Calculated properties

MgRuIrSn (F-43m, #216) / MS-B86bl / average volume per atom: 16 A^3/atom
CdZn3O4 (P-4m2) / DFT-HSE06 / a: 3.315 Å / cell length c: 9.486 Å / ρ: 5.935 g/cm3 / mean nearest-neighbor separation: 2.016 Å / min. O–1NN distance: 1.992 Å / largest O–ligand distance in the first coordination shell: 2.187 Å
InGaS3 (Cmc21), -1% uniaxial strain along [001] / r2SCAN+D3(BJ) / average volume per atom: 22 A^3/atom
ordered Sr0.5Ca0.5Cu2O2 (I-4m2, #119) / DFT-HSE06 / computed minimum direct band gap: 3.018 eV / harmonic average of the effective mass of holes over crystal directions: 3.545 m_e
ordered Zr0.5Ti0.5PtPd2 (P4/mmm, #123) / SevenNet-0 (machine-learned potential) / wavenumber of the lowest-lying optical phonon at the Brillouin zone centre (negative if imaginary): 47.23 cm-1
MgV2S4 (Fd-3m, #227), spins up-up-down-down / DFT (LDA) / total magnetic moment per atom: 0.0 μB/atom
Fe3Pd (P2/m) / rev-vdW-DF2 / DOS within ~0.2 eV of EF: 0.797 states/eV per atom / Fermi-surface average of vF: 3.285 10⁵ m/s / DOS spin polarization near EF: -56.39 % / maximum site-projected spin moment: 2.678 Bohr magnetons
Ba2AuN (R-3m, #166) / MACE-MPA-0 (machine-learned potential) / elastic tensor component C44: 19.10 GPa / Poisson's ratio from the Hill-averaged bulk and shear moduli: 0.314 / longitudinal wave speed cL in a polycrystal: 2.861 km s⁻¹ / vt (polycrystal): 1.490 km s⁻¹ / θD from the mean sound velocity: 161.6 K
Ta4Cu5 (I4/mmm, #139) / optB86b-vdW / computed energy band gap: 0.0 eV
Sc4SnSe3 (Cmmm, #65), -1.5% biaxial strain in the (010) plane / DFT-PBEsol / average volume per atom: 20 A^3/atom
Ba2HgAs2 (Cmc21), -2.4% biaxial strain in the (001) plane, other dimensions held / DFT-r2SCAN / computed minimum direct band gap: 0.389 eV
In7Te (Fm-3m) / DFT-PBEsol / average volume per atom: 27 A^3/atom
1T-platinum disulfide (P-3m1, #164), +2% biaxial strain in the (10-10) plane / r2SCAN+D3(BJ) / harmonic average of the effective mass of holes over crystal directions: 0.506 m_e / E(ε) − E(0): 5.271 meV/atom / half-trace of the in-plane stress tensor (compression negative): 2.237 GPa
Ag2ZnSiS4 (I-4, #82), -3% biaxial strain in the (001) plane / DFT-HSE06 / computed minimum direct band gap: 3.024 eV / E(ε) − E(0): 9.118 meV/atom / half-trace of the in-plane stress tensor (compression negative): -2.147 GPa [measured: unstrained Ag2ZnSiS4 (monoclinic, Pc): band gap = 3.28 eV (direct)]
CrB-type scandium monosilicide / DFT-HSE06 / DOS within ~0.2 eV of EF: 0.381 states/eV per atom / Fermi-surface average of vF: 6.119 10⁵ m/s
Pd6SbTe2 (I4mm, #107), at 7.5 GPa / DFT-PBEsol / DOS within ~0.2 eV of EF: 0.598 states/eV per atom
Mg3Zr2TaZn3Sn3 (P-1), P-1 order with 44% unlike pairs / r2SCAN+rVV10 (remark: doubtful: it includes the strain energy of another functional's geometry) / relative energy vs. the P-1 ordering with 67% heteroatomic pairs: -3.807 meV/atom
Nb2Co7 (C2/m, #12), -1.6% biaxial strain in the (100) plane / DFT-PBEsol / DOS within ~0.2 eV of EF: 1.520 states/eV per atom / DOS spin polarization near EF: -41.31 % / maximum site-projected spin moment: 0.865 Bohr magnetons / half-trace of the in-plane stress tensor (compression negative): -4.256 GPa
C3H9ClSi (P21/m, #11), +3% biaxial strain in the (100) plane / optB88-vdW / computed minimum direct band gap: 5.713 eV
La2Y3LuO9 (P3m1), -3.6% uniaxial strain along [0001] / DFT-r2SCAN / computed minimum direct band gap: 4.446 eV
MgTi3Cu4 (R-3m) / DFT-r2SCAN / compression modulus: 122 GPa
Ba2CdH6 (I4/mmm, #139) / DFT-PBEsol / harmonic average of the effective mass of holes over crystal directions: 0.239 m_e
SrCu6F8 (R-3, #148), +2.25% biaxial strain in the (0001) plane, other dimensions held / DFT-r2SCAN / mean nearest-neighbor separation: 2.015 Å / min. Cu–1NN distance: 1.965 Å / largest Cu–ligand distance in the first coordination shell: 2.199 Å
NbNi2 (I4/mmm, #139) / DFT-HSE06 / elastic tensor component C13: 139.6 GPa / elastic tensor component C33: 409.1 GPa / elastic tensor component C44: 75.66 GPa / Poisson's ratio from the Hill-averaged bulk and shear moduli: 0.330